Formula; Space group; Method; Result
V2Mn; I4/mmm; r2SCAN; "V 3d orbital occupancy per atom 4.0; normalized first moment of the occupied V 3d projected density of states about E_F -1.79 eV; Mn 3d orbital occupancy per atom 5.9; normalized first moment of the occupied Mn 3d projected density of states about E_F -2.02 eV"
Ru2TiSn; P4/mmm; r2SCAN; "Ru 4d orbital occupancy per atom 7.5; normalized first moment of the occupied Ru 4d projected density of states about E_F -2.98 eV; Ti 3d orbital occupancy per atom 2.7; normalized first moment of the occupied Ti 3d projected density of states about E_F -2.96 eV; Sn 5s orbital occupancy per atom 1.2; normalized first moment of the occupied Sn 5s projected density of states about E_F -9.34 eV"
CuCoSiS₄; Imma, No. 74; r2SCAN; "Cu 3d orbital occupancy per atom 9.7; mean energy of the filled copper 3d states measured from the valence band edge -2.31 eV; Co 3d orbital occupancy per atom 7.7; mean energy of the filled cobalt 3d states measured from the valence band edge -2.09 eV; Si 3p orbital occupancy per atom 2.2; S 3p orbital occupancy per atom 4.6"
Cs₃Pb₂F₇; I4/mmm, No. 139; r2SCAN; "F 2p orbital occupancy per atom 5.7; mean energy of the filled fluorine 2p states measured from the valence band edge -3.62 eV"